At the r2SCAN with spin–orbit coupling level, Ca3S8SnSr3 in #166 shows an a-axis electrical conductivity per relaxation time σ/τ of the undoped material at 900 K of 0.00078 ×10¹⁸ per Ω m s and a σcc/τ at zero doping and T = 900 K of 0.00071 ×10¹⁸ per Ω m s.
According to r2SCAN with spin–orbit coupling, Ba4KOSb3 in #140 (remark: The undoped crystal's own electrons and holes change the coefficient by 10 μV/K or more up to 10¹⁸ per cm³ at 900 K, and the second set's often at heavier doping and lower temperature too. Those values hang on the gap, and on giving electrons and holes the same relaxation time. r2SCAN usually makes a gap too narrow. HSE06 gives these bands a gap of 1.59 eV) has an a-axis electrical conductivity per relaxation time σ/τ of the undoped material at 600 K of 0.00019 ×10¹⁸ per Ω m s, an a-axis electrical conductivity per relaxation time σ/τ of the undoped material at 900 K of 0.016 ×10¹⁸ per Ω m s, a σcc/τ at zero doping and T = 600 K of 1.7e-05 ×10¹⁸ per Ω m s and a σcc/τ at zero doping and T = 900 K of 0.0014 ×10¹⁸ per Ω m s.
According to HSE06 with spin–orbit coupling, Ag2CdSiTe3S in Cm has an intrinsic σ/τ along the most conductive axis at 600 K of 7.6e-05 ×10¹⁸ per Ω m s, an intrinsic σ/τ along the most conductive axis at 900 K of 0.0061 ×10¹⁸ per Ω m s, an undoped electrical conductivity over relaxation time along the second principal axis at 600 K of 5.6e-05 ×10¹⁸ per Ω m s, an undoped electrical conductivity over relaxation time along the second principal axis at 900 K of 0.0042 ×10¹⁸ per Ω m s, a lowest principal conductivity over scattering time at 600 K without doping of 4.8e-05 ×10¹⁸ per Ω m s and a lowest principal conductivity over scattering time at 900 K without doping of 0.0037 ×10¹⁸ per Ω m s.
At the HSE06 with spin–orbit coupling level, SSn in #2 shows an intrinsic σ/τ along the most conductive axis at 600 K of 0.00055 ×10¹⁸ per Ω m s, an intrinsic σ/τ along the most conductive axis at 900 K of 0.026 ×10¹⁸ per Ω m s, an undoped electrical conductivity over relaxation time along the second principal axis at 600 K of 0.00032 ×10¹⁸ per Ω m s, an undoped electrical conductivity over relaxation time along the second principal axis at 900 K of 0.014 ×10¹⁸ per Ω m s, a lowest principal conductivity over scattering time at 600 K without doping of 0.00015 ×10¹⁸ per Ω m s and a lowest principal conductivity over scattering time at 900 K without doping of 0.0068 ×10¹⁸ per Ω m s.
At the HSE06 with spin–orbit coupling level, In2S7Sn3 in #11 shows a σ/τ at zero doping and T = 600 K of 0.00034 ×10¹⁸ per Ω m s and a σ/τ at zero doping and T = 900 K of 0.015 ×10¹⁸ per Ω m s.
At the HSE06 with spin–orbit coupling level, ordered GeTe0.25Se0.75 in #31 shows a σ/τ at zero doping and T = 600 K of 0.0043 ×10¹⁸ per Ω m s and a σ/τ at zero doping and T = 900 K of 0.11 ×10¹⁸ per Ω m s.
According to r2SCAN with spin–orbit coupling, B4MoY in #55 (remark: The undoped crystal's own electrons and holes change the coefficient by 10 μV/K or more up to 10¹⁸ per cm³ at 300 K, up to 10¹⁹ at 600 K and up to 10²⁰ at 900 K, and the second set's often at heavier doping and lower temperature too. Those values, of which some even have their sign reversed, hang on the gap, and on giving electrons and holes the same relaxation time. r2SCAN usually makes a gap too narrow. HSE06 gives these bands a gap of 0.54 eV) has an a-axis electrical conductivity per relaxation time σ/τ of the undoped material at room temperature of 0.011 ×10¹⁸ per Ω m s, an a-axis electrical conductivity per relaxation time σ/τ of the undoped material at 600 K of 0.63 ×10¹⁸ per Ω m s, an a-axis electrical conductivity per relaxation time σ/τ of the undoped material at 900 K of 2.9 ×10¹⁸ per Ω m s, a σbb/τ at zero doping and T = 300 K of 0.0047 ×10¹⁸ per Ω m s, a σbb/τ at zero doping and T = 600 K of 0.33 ×10¹⁸ per Ω m s and a σbb/τ at zero doping and T = 900 K of 1.8 ×10¹⁸ per Ω m s.
According to HSE06 with spin–orbit coupling, BaCu2SiTe4 in I222 has a σcc/τ at zero doping and T = 300 K of 1.2e-05 ×10¹⁸ per Ω m s, a σcc/τ at zero doping and T = 600 K of 0.0098 ×10¹⁸ per Ω m s and a σcc/τ at zero doping and T = 900 K of 0.11 ×10¹⁸ per Ω m s.
At the r2SCAN with spin–orbit coupling level, chalcopyrite GeMgP2 shows a σ/τ at zero doping and T = 900 K of 0.00019 ×10¹⁸ per Ω m s.
At the HSE06 with spin–orbit coupling level, As2SrZn2 in #164 shows an a-axis electrical conductivity per relaxation time σ/τ of the undoped material at 600 K of 0.00027 ×10¹⁸ per Ω m s, an a-axis electrical conductivity per relaxation time σ/τ of the undoped material at 900 K of 0.016 ×10¹⁸ per Ω m s, a σcc/τ at zero doping and T = 600 K of 5.2e-05 ×10¹⁸ per Ω m s and a σcc/τ at zero doping and T = 900 K of 0.0036 ×10¹⁸ per Ω m s.
According to r2SCAN with spin–orbit coupling, B4ReTh in #65 (remark: The undoped crystal's own electrons and holes change the coefficient by 10 μV/K or more up to 10²¹ per cm³ at 300 K, up to 10²¹ at 600 K and up to 10²¹ at 900 K, and the second set's often at heavier doping and lower temperature too. Those values, of which some even have their sign reversed, hang on the overlap, and on giving electrons and holes the same relaxation time. r2SCAN can close a real gap. HSE06 gives these bands no gap) has an a-axis electrical conductivity per relaxation time σ/τ of the undoped material at room temperature of 230 ×10¹⁸ per Ω m s, an a-axis electrical conductivity per relaxation time σ/τ of the undoped material at 600 K of 220 ×10¹⁸ per Ω m s, an a-axis electrical conductivity per relaxation time σ/τ of the undoped material at 900 K of 220 ×10¹⁸ per Ω m s, a σbb/τ at zero doping and T = 300 K of 120 ×10¹⁸ per Ω m s, a σbb/τ at zero doping and T = 600 K of 120 ×10¹⁸ per Ω m s and a σbb/τ at zero doping and T = 900 K of 120 ×10¹⁸ per Ω m s.
According to HSE06 with spin–orbit coupling, BiCa2MgSb in #36 has a σcc/τ at zero doping and T = 300 K of 0.0014 ×10¹⁸ per Ω m s, a σcc/τ at zero doping and T = 600 K of 0.099 ×10¹⁸ per Ω m s and a σcc/τ at zero doping and T = 900 K of 0.49 ×10¹⁸ per Ω m s.
According to r2SCAN with spin–orbit coupling, Br8Hg2PdRb2 in #12 (remark: The undoped crystal's own electrons and holes change the coefficient by 10 μV/K or more up to 10¹⁸ per cm³ at 900 K, and the second set's often at heavier doping and lower temperature too. Those values hang on the gap, and on giving electrons and holes the same relaxation time. r2SCAN usually makes a gap too narrow. HSE06 gives these bands a gap of 2.71 eV; The holes are so heavy that they may hop rather than move in bands, which the calculation assumes) has an intrinsic σ/τ along the most conductive axis at 900 K of 0.0022 ×10¹⁸ per Ω m s, an undoped electrical conductivity over relaxation time along the second principal axis at 900 K of 0.00021 ×10¹⁸ per Ω m s and a lowest principal conductivity over scattering time at 900 K without doping of 7.5e-05 ×10¹⁸ per Ω m s.
According to r2SCAN with spin–orbit coupling, Cd2HgTe3 in #36 (remark: The undoped crystal's own electrons and holes change the coefficient by 10 μV/K or more up to 10¹⁸ per cm³ at 600 K and up to 10¹⁹ at 900 K, and the second set's often at heavier doping and lower temperature too. Those values, of which some even have their sign reversed, hang on the gap, and on giving electrons and holes the same relaxation time. r2SCAN usually makes a gap too narrow. HSE06 gives these bands a gap of 0.76 eV) has a σcc/τ at zero doping and T = 300 K of 0.00018 ×10¹⁸ per Ω m s, a σcc/τ at zero doping and T = 600 K of 0.039 ×10¹⁸ per Ω m s and a σcc/τ at zero doping and T = 900 K of 0.29 ×10¹⁸ per Ω m s.
According to HSE06 with spin–orbit coupling, HgZnS2 in Cm has a σ/τ at zero doping and T = 900 K of 0.00041 ×10¹⁸ per Ω m s.
According to HSE06 with spin–orbit coupling, CuIn3P2Te2 in P-4m2 has an a-axis electrical conductivity per relaxation time σ/τ of the undoped material at 600 K of 0.0036 ×10¹⁸ per Ω m s, an a-axis electrical conductivity per relaxation time σ/τ of the undoped material at 900 K of 0.063 ×10¹⁸ per Ω m s, a σcc/τ at zero doping and T = 600 K of 0.0032 ×10¹⁸ per Ω m s and a σcc/τ at zero doping and T = 900 K of 0.054 ×10¹⁸ per Ω m s.
At the HSE06 with spin–orbit coupling level, Pt3Sc2Si2 in #55 shows an a-axis electrical conductivity per relaxation time σ/τ of the undoped material at room temperature of 23 ×10¹⁸ per Ω m s, an a-axis electrical conductivity per relaxation time σ/τ of the undoped material at 600 K of 24 ×10¹⁸ per Ω m s, an a-axis electrical conductivity per relaxation time σ/τ of the undoped material at 900 K of 25 ×10¹⁸ per Ω m s, a σbb/τ at zero doping and T = 300 K of 49 ×10¹⁸ per Ω m s, a σbb/τ at zero doping and T = 600 K of 51 ×10¹⁸ per Ω m s and a σbb/τ at zero doping and T = 900 K of 53 ×10¹⁸ per Ω m s.
According to r2SCAN with spin–orbit coupling, AsRhTi in #62 (remark: The undoped crystal's own electrons and holes change the coefficient by 10 μV/K or more up to 10²¹ per cm³ at 300 K, up to 10²¹ at 600 K and up to 10²¹ at 900 K, and the second set's often at heavier doping and lower temperature too. Those values hang on the overlap, and on giving electrons and holes the same relaxation time. r2SCAN can close a real gap. HSE06 gives these bands no gap) has a σcc/τ at zero doping and T = 300 K of 19 ×10¹⁸ per Ω m s, a σcc/τ at zero doping and T = 600 K of 24 ×10¹⁸ per Ω m s and a σcc/τ at zero doping and T = 900 K of 28 ×10¹⁸ per Ω m s.
According to r2SCAN with spin–orbit coupling, weberite-type Na2O7Te2 (remark: The holes are so heavy that they may hop rather than move in bands, which the calculation assumes) has a σ/τ at zero doping and T = 900 K of 0.00068 ×10¹⁸ per Ω m s.
According to r2SCAN with spin–orbit coupling, cadmoselite (CdSe) (remark: The undoped crystal's own electrons and holes change the coefficient by 10 μV/K or more up to 10¹⁸ per cm³ at 900 K, and the second set's often at heavier doping and lower temperature too. Those values hang on the gap, and on giving electrons and holes the same relaxation time. r2SCAN usually makes a gap too narrow. HSE06 gives these bands a gap of 1.45 eV) has an a-axis electrical conductivity per relaxation time σ/τ of the undoped material at 600 K of 0.00018 ×10¹⁸ per Ω m s, an a-axis electrical conductivity per relaxation time σ/τ of the undoped material at 900 K of 0.0093 ×10¹⁸ per Ω m s, a σcc/τ at zero doping and T = 600 K of 0.00019 ×10¹⁸ per Ω m s and a σcc/τ at zero doping and T = 900 K of 0.0099 ×10¹⁸ per Ω m s.
According to r2SCAN with spin–orbit coupling, GeP2Se6 in #146 (remark: The undoped crystal's own electrons and holes change the coefficient by 10 μV/K or more up to 10¹⁸ per cm³ at 600 K and up to 10²⁰ at 900 K, and the second set's often at heavier doping and lower temperature too. Those values, of which some even have their sign reversed, hang on the gap, and on giving electrons and holes the same relaxation time. r2SCAN usually makes a gap too narrow. HSE06 gives these bands a gap of 1.01 eV) has a σ/τ at zero doping and T = 600 K of 0.032 ×10¹⁸ per Ω m s and a σ/τ at zero doping and T = 900 K of 0.33 ×10¹⁸ per Ω m s.
At the HSE06 with spin–orbit coupling level, Mg3O11Ta6 in #164 shows a σ/τ at zero doping and T = 600 K of 0.00010 ×10¹⁸ per Ω m s and a σ/τ at zero doping and T = 900 K of 0.0072 ×10¹⁸ per Ω m s.
According to HSE06 with spin–orbit coupling, AsSbSe3 in #11 has a σ/τ at zero doping and T = 300 K of 9.3e-05 ×10¹⁸ per Ω m s, a σ/τ at zero doping and T = 600 K of 0.044 ×10¹⁸ per Ω m s and a σ/τ at zero doping and T = 900 K of 0.44 ×10¹⁸ per Ω m s.
At the r2SCAN with spin–orbit coupling level, CsAgCl3 in I4/mmm (remark: The undoped crystal's own electrons and holes change the coefficient by 10 μV/K or more up to 10²¹ per cm³ at 300 K, up to 10²¹ at 600 K and up to 10²¹ at 900 K, and the second set's often at heavier doping and lower temperature too. Those values, of which some even have their sign reversed, hang on the overlap, and on giving electrons and holes the same relaxation time. r2SCAN can close a real gap. HSE06 gives these bands no gap) shows an a-axis electrical conductivity per relaxation time σ/τ of the undoped material at room temperature of 110 ×10¹⁸ per Ω m s, an a-axis electrical conductivity per relaxation time σ/τ of the undoped material at 600 K of 110 ×10¹⁸ per Ω m s, an a-axis electrical conductivity per relaxation time σ/τ of the undoped material at 900 K of 110 ×10¹⁸ per Ω m s, a σcc/τ at zero doping and T = 300 K of 59 ×10¹⁸ per Ω m s, a σcc/τ at zero doping and T = 600 K of 61 ×10¹⁸ per Ω m s and a σcc/τ at zero doping and T = 900 K of 63 ×10¹⁸ per Ω m s.
At the HSE06 with spin–orbit coupling level, CaCuScTe3 in #11 shows an intrinsic σ/τ along the most conductive axis at 600 K of 0.0094 ×10¹⁸ per Ω m s, an intrinsic σ/τ along the most conductive axis at 900 K of 0.16 ×10¹⁸ per Ω m s, an undoped electrical conductivity over relaxation time along the second principal axis at 600 K of 0.0058 ×10¹⁸ per Ω m s, an undoped electrical conductivity over relaxation time along the second principal axis at 900 K of 0.099 ×10¹⁸ per Ω m s, a lowest principal conductivity over scattering time at 600 K without doping of 0.0019 ×10¹⁸ per Ω m s and a lowest principal conductivity over scattering time at 900 K without doping of 0.032 ×10¹⁸ per Ω m s.
According to HSE06 with spin–orbit coupling, CaAl2Te4 in P4/nbm has an a-axis electrical conductivity per relaxation time σ/τ of the undoped material at 900 K of 6.4e-05 ×10¹⁸ per Ω m s and a σcc/τ at zero doping and T = 900 K of 9.9e-05 ×10¹⁸ per Ω m s.
According to r2SCAN with spin–orbit coupling, Cu2MgRh4S8 in #166 (remark: The undoped crystal's own electrons and holes change the coefficient by 10 μV/K or more up to 10¹⁸ per cm³ at 300 K, up to 10²⁰ at 600 K and up to 10²¹ at 900 K, and the second set's often at heavier doping and lower temperature too. Those values, of which some even have their sign reversed, hang on the gap, and on giving electrons and holes the same relaxation time. r2SCAN usually makes a gap too narrow. HSE06 gives these bands a gap of 0.98 eV) has an a-axis electrical conductivity per relaxation time σ/τ of the undoped material at room temperature of 0.011 ×10¹⁸ per Ω m s, an a-axis electrical conductivity per relaxation time σ/τ of the undoped material at 600 K of 0.70 ×10¹⁸ per Ω m s, an a-axis electrical conductivity per relaxation time σ/τ of the undoped material at 900 K of 3.2 ×10¹⁸ per Ω m s, a σcc/τ at zero doping and T = 300 K of 0.0093 ×10¹⁸ per Ω m s, a σcc/τ at zero doping and T = 600 K of 0.71 ×10¹⁸ per Ω m s and a σcc/τ at zero doping and T = 900 K of 3.6 ×10¹⁸ per Ω m s.
According to r2SCAN with spin–orbit coupling, B4Ir4La in #86 (remark: The undoped crystal's own electrons and holes change the coefficient by 10 μV/K or more up to 10²¹ per cm³ at 300 K, up to 10²¹ at 600 K and up to 10²¹ at 900 K, and the second set's often at heavier doping and lower temperature too. Those values, of which some even have their sign reversed, hang on the overlap, and on giving electrons and holes the same relaxation time. r2SCAN can close a real gap. HSE06 gives these bands no gap) has an a-axis electrical conductivity per relaxation time σ/τ of the undoped material at room temperature of 38 ×10¹⁸ per Ω m s, an a-axis electrical conductivity per relaxation time σ/τ of the undoped material at 600 K of 39 ×10¹⁸ per Ω m s, an a-axis electrical conductivity per relaxation time σ/τ of the undoped material at 900 K of 41 ×10¹⁸ per Ω m s, a σcc/τ at zero doping and T = 300 K of 200 ×10¹⁸ per Ω m s, a σcc/τ at zero doping and T = 600 K of 200 ×10¹⁸ per Ω m s and a σcc/τ at zero doping and T = 900 K of 190 ×10¹⁸ per Ω m s.
At the HSE06 with spin–orbit coupling level, CaGaGeNSr in #11 shows an intrinsic σ/τ along the most conductive axis at room temperature of 0.00074 ×10¹⁸ per Ω m s, an intrinsic σ/τ along the most conductive axis at 600 K of 0.23 ×10¹⁸ per Ω m s, an intrinsic σ/τ along the most conductive axis at 900 K of 2.0 ×10¹⁸ per Ω m s, an undoped electrical conductivity over relaxation time along the second principal axis at room temperature of 0.00013 ×10¹⁸ per Ω m s, an undoped electrical conductivity over relaxation time along the second principal axis at 600 K of 0.038 ×10¹⁸ per Ω m s and an undoped electrical conductivity over relaxation time along the second principal axis at 900 K of 0.30 ×10¹⁸ per Ω m s.
At the r2SCAN with spin–orbit coupling level, GeN3Sr3 in #148 (remark: The undoped crystal's own electrons and holes change the coefficient by 10 μV/K or more up to 10¹⁹ per cm³ at 600 K and up to 10²⁰ at 900 K, and the second set's often at heavier doping and lower temperature too. Those values, of which some even have their sign reversed, hang on the gap, and on giving electrons and holes the same relaxation time. r2SCAN usually makes a gap too narrow. HSE06 gives these bands a gap of 0.79 eV) shows a σ/τ at zero doping and T = 300 K of 0.00070 ×10¹⁸ per Ω m s, a σ/τ at zero doping and T = 600 K of 0.12 ×10¹⁸ per Ω m s and a σ/τ at zero doping and T = 900 K of 0.77 ×10¹⁸ per Ω m s.
At the HSE06 with spin–orbit coupling level, BeCdP4Sn2 in #82 shows an a-axis electrical conductivity per relaxation time σ/τ of the undoped material at 900 K of 0.00056 ×10¹⁸ per Ω m s and a σcc/τ at zero doping and T = 900 K of 0.00033 ×10¹⁸ per Ω m s.
According to r2SCAN with spin–orbit coupling, Ag2O3 in #43 (remark: The undoped crystal's own electrons and holes change the coefficient by 10 μV/K or more up to 10¹⁹ per cm³ at 600 K and up to 10²⁰ at 900 K, and the second set's often at heavier doping and lower temperature too. Those values, of which some even have their sign reversed, hang on the gap, and on giving electrons and holes the same relaxation time. r2SCAN usually makes a gap too narrow. HSE06 gives these bands a gap of 1.71 eV) has a σ/τ at zero doping and T = 600 K of 0.021 ×10¹⁸ per Ω m s and a σ/τ at zero doping and T = 900 K of 0.34 ×10¹⁸ per Ω m s.